Simulation summary

r2SCAN+rVV10 gives Sr2PtAs2 in Cmc21 an incompressibility of 64 GPa.
r2SCAN+U predicts that CuFeO(PO4) in Pnma has an incompressibility of 149 GPa.
r2SCAN meta-GGA predicts that BeB2O4 in P-1 has an incompressibility of 262 GPa.
r2SCAN meta-GGA predicts that TlBaCu4Se4 in Cmmm has an incompressibility of 53 GPa.
r2SCAN meta-GGA gives LiAg2AsTeS3 in Pmn21 an incompressibility of 35 GPa.
r2SCAN meta-GGA predicts that Nd6YGa in P4/mmm has an incompressibility of 36 GPa.
r2SCAN meta-GGA predicts that YHf2N2 in R-3m has an incompressibility of 184 GPa.
r2SCAN meta-GGA predicts that TiWO5 in Cm has an incompressibility of 146 GPa.
r2SCAN+U predicts that Ag2BiNi2V3O12 in I41/acd has an incompressibility of 118 GPa.
r2SCAN+rVV10 predicts that DyGaI3Br in P21/c has an incompressibility of 13 GPa.
r2SCAN meta-GGA gives In4S5 in I4/m an incompressibility of 64 GPa.
r2SCAN meta-GGA predicts that Fe2CoP6 in P-1 has an incompressibility of 183 GPa.
r2SCAN meta-GGA predicts that aluminium diboride (AlB2) in Cmcm has an incompressibility of 172 GPa. As measured, AlB2 (P6/mmm) has a bulk modulus of 170 GPa.
r2SCAN+rVV10 predicts that Ba4PdAs2 in Cc has an incompressibility of 32 GPa.
r2SCAN+rVV10 gives HgCdAs2P2 in C2 an incompressibility of 47 GPa.
r2SCAN meta-GGA predicts that Rb2NaBiF6 in P21/c has an incompressibility of 38 GPa.
r2SCAN+rVV10 predicts that K3SrHf2W2O12 in P-4m2 has an incompressibility of 196 GPa.
r2SCAN meta-GGA predicts that Be5Al6O14 in P1 has an incompressibility of 154 GPa.
r2SCAN meta-GGA gives Ca2Hf3O8 in R-3m an incompressibility of 125 GPa.
r2SCAN+U gives ZnMo2O4 in Fd-3m an incompressibility of 169 GPa.
r2SCAN meta-GGA predicts that BeHfSiO5 in P1 has an incompressibility of 81 GPa.
r2SCAN meta-GGA gives Ba5Nb4O15 in P-3m1 an incompressibility of 122 GPa.
r2SCAN meta-GGA gives Ge3O3N2 in Cmc21 an incompressibility of 214 GPa.
r2SCAN meta-GGA predicts that LiPd2H4 in Cmcm has an incompressibility of 86 GPa.
DFT (PBEsol) predicts that W4B3 in Imm2 has an incompressibility of 346 GPa.
r2SCAN meta-GGA gives OsSi7 in R-3 an incompressibility of 141 GPa.
r2SCAN+rVV10 gives LiInF2 in I4/mcm an incompressibility of 66 GPa.
r2SCAN meta-GGA gives CdHfS3 in R-3 an incompressibility of 80 GPa.
r2SCAN+U gives CoAl(BO3)2 in R-3 an incompressibility of 233 GPa.
r2SCAN meta-GGA predicts that MnCo2Al3 in P-3m1 has an incompressibility of 157 GPa.
r2SCAN meta-GGA predicts that Y2SiO4(CO3) in P-1 has an incompressibility of 138 GPa.
DFT (PBEsol) predicts that Na2Al4O7 in P-1 has an incompressibility of 124 GPa.